First-principles data

| formula | symmetry | case | method | result | lab value |
|---|---|---|---|---|---|
| Fe3(HPO4)(H2PO4)(OH)6·6H2O | #1 | - | r²SCAN+U+rVV10 | mass density 2.54 g/cc; decomposition energy ΔEd (compound minus competing phases) 26 meV per atom | - |
| Sr3WP4 | #14 | - | r²SCAN | mass density 4.29 g/cc; decomposition energy ΔEd (compound minus competing phases) 24 meV per atom; cohesive energy 4.38 eV/atom | - |
| SrAs2O6 | P-31m | - | r²SCAN+rVV10 | mass density 4.99 g/cc; decomposition energy ΔEd (compound minus competing phases) -97 meV per atom; cohesive energy 4.79 eV/atom | - |
| GaSnO2 | #14 | - | r²SCAN+rVV10 | mass density 6.24 g/cc; decomposition energy ΔEd (compound minus competing phases) 55 meV per atom; cohesive energy 4.70 eV/atom; DOS at the Fermi level 0.06 per eV per atom | - |
| Gd2Mg2O5 | #62 | - | r²SCAN | mass density 6.35 g/cc; decomposition energy ΔEd (compound minus competing phases) 115 meV per atom; cohesive energy 6.13 eV/atom | - |
| NbCrMnAl5 | I4mm | - | r²SCAN | mass density 4.72 g/cc; decomposition energy ΔEd (compound minus competing phases) 68 meV per atom; cohesive energy 4.20 eV/atom; DOS at the Fermi level 0.26 per eV per atom | - |
| Bi2Ni2S5 | #2 | - | r²SCAN+rVV10 | mass density 6.18 g/cc; decomposition energy ΔEd (compound minus competing phases) 74 meV per atom; cohesive energy 3.77 eV/atom | - |
| CsLiMgH4 | #160 | - | r²SCAN | mass density 2.76 g/cc; decomposition energy ΔEd (compound minus competing phases) 33 meV per atom; cohesive energy 2.24 eV/atom | - |
| BiAl2O5 | #123 | - | r²SCAN+rVV10 | mass density 5.68 g/cc; decomposition energy ΔEd (compound minus competing phases) 282 meV per atom; cohesive energy 5.30 eV/atom; DOS at the Fermi level 0.28 per eV per atom | - |
| Au2RuSe3 | Pm | - | r²SCAN+rVV10 | mass density 10.21 g/cc; decomposition energy ΔEd (compound minus competing phases) 83 meV per atom; cohesive energy 3.96 eV/atom; DOS at the Fermi level 0.14 per eV per atom | - |
| Cu4MnFeO6 | Cm | - | r²SCAN+U | mass density 5.63 g/cc; decomposition energy ΔEd (compound minus competing phases) 22 meV per atom | - |
| PtSi2As4 | P21/c | - | r²SCAN+rVV10 | mass density 6.60 g/cc; decomposition energy ΔEd (compound minus competing phases) 144 meV per atom; cohesive energy 4.18 eV/atom; DOS at the Fermi level 0.07 per eV per atom | - |
| La2RuZn4 | P4/nmm | - | r²SCAN | mass density 7.63 g/cc; decomposition energy ΔEd (compound minus competing phases) -10 meV per atom; cohesive energy 3.25 eV/atom; DOS at the Fermi level 0.25 per eV per atom | - |
| Zn2AlO2(AsO4) | Pbcm | - | r²SCAN+rVV10 | mass density 5.25 g/cc; decomposition energy ΔEd (compound minus competing phases) 24 meV per atom; cohesive energy 4.75 eV/atom | - |
| Mg5O3 | #160 | - | r²SCAN | mass density 2.86 g/cc; decomposition energy ΔEd (compound minus competing phases) 54 meV per atom; cohesive energy 4.31 eV/atom; DOS at the Fermi level 0.10 per eV per atom | - |
| rocksalt MgTe | - | - | r²SCAN+rVV10 | mass density 4.85 g/cc; decomposition energy ΔEd (compound minus competing phases) 36 meV per atom; cohesive energy 3.15 eV/atom | MgTe (hexagonal, P63mc): density = 3.86 g/cm³; MgTe (phase not stated): cohesive energy = 132 kcal/mol (four-coordinate structure) |
| Sr4TaP | #129 | - | r²SCAN | mass density 3.80 g/cc; decomposition energy ΔEd (compound minus competing phases) 157 meV per atom; cohesive energy 3.46 eV/atom; DOS at the Fermi level 0.32 per eV per atom | - |
| ScTiFe3Si | #186 | - | r²SCAN | mass density 5.86 g/cc; decomposition energy ΔEd (compound minus competing phases) 21 meV per atom; cohesive energy 5.00 eV/atom; DOS at the Fermi level 0.49 per eV per atom | - |
| monoclinic WO2 | - | - | r²SCAN+U | mass density 10.46 g/cc | density = 10.82 g/cm³ (monoclinic, X-ray density) |
| GaAl3O6 | #150 | - | r²SCAN+U | mass density 4.64 g/cc | - |
| PI3 | #173 | - | r²SCAN+rVV10 | mass density 4.33 g/cc; cohesive energy 2.03 eV/atom | density = 4.18 g/cm³ (hexagonal, X-ray density) |
| Te2S6 | Fddd | no spin | r²SCAN+rVV10 | mass density 3.18 g/cc; cohesive energy 2.87 eV/atom | - |
| Mg5SiP2 | #15 | - | r²SCAN+rVV10 | mass density 2.03 g/cc; decomposition energy ΔEd (compound minus competing phases) 29 meV per atom; cohesive energy 3.18 eV/atom | - |
| Zr2O3(CO3) | P21/c | - | r²SCAN+rVV10 | mass density 4.89 g/cc; decomposition energy ΔEd (compound minus competing phases) 1 meV per atom; cohesive energy 7.08 eV/atom | - |